Computed values

1. tetragonal LiBaCl3 [I4/mcm, no. 140]: r2SCAN meta-GGA ρ 3.52 g/cm3, energy relative to competing phases 36 meV atom⁻¹, E_coh 4.06 eV/atom
2. tetragonal Nb2W [I4/mmm, no. 139]: DFT (PBEsol) ρ 12.18 g/cm3, density of states at the Fermi level 0.95 per eV per atom
3. Lu2RhIr [Fm-3m]: r2SCAN meta-GGA ρ 14.46 g/cm3, energy relative to competing phases -8 meV atom⁻¹, E_coh 6.34 eV/atom, density of states at the Fermi level 0.30 per eV per atom
4. orthorhombic Cs2AuBi [Cmcm, no. 63]: r2SCAN+rVV10 ρ 6.57 g/cm3, energy relative to competing phases -33 meV atom⁻¹, E_coh 2.51 eV/atom
5. monoclinic ZrSn2S6 [C2/m, no. 12]: r2SCAN+rVV10 ρ 4.15 g/cm3, energy relative to competing phases 44 meV atom⁻¹, E_coh 4.39 eV/atom
6. orthorhombic MgMnSeS [Pmm2, no. 25]: r2SCAN meta-GGA ρ 3.32 g/cm3, energy relative to competing phases 26 meV atom⁻¹, E_coh 3.89 eV/atom
7. tetragonal ZrCuSnSb [P4/nmm, no. 129]: DFT (PBE) ρ 7.95 g/cm3, energy relative to competing phases 28 meV atom⁻¹, E_coh 4.24 eV/atom, density of states at the Fermi level 0.15 per eV per atom
8. trigonal AgPbSI [P3m1, no. 156]: r2SCAN meta-GGA ρ 6.52 g/cm3, E_coh 2.91 eV/atom